crystal, functional, interfacial energy σ [J m-2]
Ta2Ni/ZnO(0001) stack, r2SCAN, -1.73
Ba/O-terminated diamond(001) stack, r2SCAN, -4.13
HfZn2/ZnSe(110) stack, r2SCAN, 1.13
YNi/4H-SiC(0001) stack, r2SCAN, 1.07
Ho/AlGaSb2(110) stack, r2SCAN, -2.19
"Lu3Si5 on Si(111), with segregated Ag", r2SCAN, 0.59
VB2/Si(110) stack, r2SCAN, 1.21
Ni4B3/6H-SiC(0001) stack, r2SCAN, 1.63
K/H-terminated diamond(111) stack, r2SCAN, -0.84
Sn4As3/6H-SiC(000-1) stack, r2SCAN, 1.52
"Y5Si3 on Si(111), with segregated Au", r2SCAN, -0.08
TaIr3/AlGaN2(10-10) stack, r2SCAN, 2.55
Na/SiGe(001) stack, r2SCAN, -0.08
HfGe2 on AlAs(001), r2SCAN, 0.02
Pd2B on BP(001), r2SCAN, 0.90
LaPt5 on GaN(10-10), r2SCAN, 1.09